Formula  Space group  System  Functional  Remark  Result
alpha-Al₂O₃(11̄02) bearing 4.1 terminal OH/nm² and 4.1 bridging OH/nm²  -  etch step *Al + *OH + HF(g) + H2O(g) → *Al-F + H2O(g) + H2O(g) (HF turning OH into H2O, with H2O as the proton's relay), supercell cross-section 1.22 nm²  rev-vdW-DF2//r²SCAN+rVV10  not checked against measurements  total binding energy of the two coadsorbed reactants relative to the free molecules and surface (negative if bound) -2.54 eV; ΔE (separated reactants → separated products) -0.52 eV; reaction energy before product desorption (relative to isolated reactants) -3.96 eV; ΔE_des for removal of both gas-phase products 3.44 eV
Si–H bond scission by NH₂O⁻(aq) in the SiGe model cluster SiH₂(GeH₃)–H  -  3 additional explicit H₂O, etchant at 1 mol L⁻¹, associative reaction path  ωB97M-V/SMD//B3LYP-D4  this method missed its lab check; the change with temperature is unreliable  overall free-energy barrier ΔG‡ (80 °C, largest climb from the reactants or any earlier minimum) 80.5 kJ mol⁻¹; log10 of the per-bond transition state theory rate in s⁻¹ at 80 °C in 1 M etchant 1.0
the reaction Ir(acac)(CO)2* → Ir(acac)(CO)* + CO* on Ir(111) precovered with 23.0 B per nm²  -  1.61 nm² cell, acac: acetylacetonate  rev-vdW-DF2  this method missed its lab check on clean surfaces' barriers; the layer has a lower arrangement that the search missed; the barrier may be far too high, as the path may not begin at the reactant's lowest pose; the surface itself rearranges; the search may have missed a lower arrangement of the layer  energy barrier for the surface reaction from the adsorbed initial state 0.73 eV; apparent activation barrier, referenced to the gas-phase reactant -1.90 eV
Zr  P6₃/mmc, no. 194  C hopping between interstitial positions, at the energy maximum along the (001) in-plane migration path, C 6-fold coordinated by Zr  r2SCAN  -  energy ħω of the lower of the two C modes transverse to the diffusion path (frozen lattice) 51 meV; energy ħω of the higher of the two C modes transverse to the diffusion path (frozen lattice) 74 meV
GaP  -  Si-for-Ga substitution next to a Ga-site vacancy, charge 0, spin 1, about Cs symmetry, nucleus: P with 3 Ga at 2.35 Å, with the most spin, mean of 2 alike  PBEsol on HSE06 geometries  the isotropic part lacks core polarization; in a test radical the isotropic part was over 25% off the all-electron value  ³¹P Fermi contact hyperfine constant 183 MHz; ³¹P anisotropic hyperfine coupling constant b (A∥ = a + 2b) 74.8 MHz
amorphous GaZnO_x (Ga/Zn = 1/2)  -  O atom (bonded to 4 Zn; 3.94 Å from the defect) at interstitial H (charge +1; as a hydroxyl; nearest metals Ga at 2.4 Å, Zn at 2.4 Å, Zn at 2.5 Å, Zn at 2.9 Å and Zn at 3.0 Å)  LAK on r²SCAN geometries  such values missed their lab check; a learned potential made the glass; includes a lasting rearrangement of the glass  ¹⁷O quadrupolar coupling constant C_Q -1.69 MHz
wurtzite AlN  P63mc  Sc on Al's site next to a vacancy of N, charge -1, spin 1, about Cs symmetry, nucleus: Al with 4 N at 1.86 to 1.90 Å, 5.3 Å from the atom with the most spin, mean of 2 alike  HSE06  -  ²⁷Al CQ 2.25 MHz; asymmetry parameter of the electric-field-gradient (EFG) tensor 0.83; spin density integrated over the atom's Voronoi cell 0.010 electrons; site-projected net spin of s character (PAW sphere) 0.003 electrons; net p-electron spin within the atom's projector augmented-wave sphere 0.004 electrons; d-projected spin magnetization within the atom's PAW sphere 0.001 electrons
MgF2(110)  -  ligand transfer F* + Al(C2H5)3 → C2H5* + AlF(C2H5)2, which hands C2H5 to a top Mg atom (originally bonded to 5 F), 1.58 nm² cell  r²SCAN+rVV10  -  zero-point energy correction to the activation barrier, relative to the adsorbed state -0.04 eV; change in zero-point energy from the separated reactants to the transition state -0.02 eV; zero-point correction to the adsorption energy before reaction 0.01 eV; ΔZPE of reaction (separated reactants → separated products) -0.02 eV